Simulation summary

r2SCAN+rVV10 run on CaSnSe2 in R-3m finished: atomic volume = 27 Å^3/atom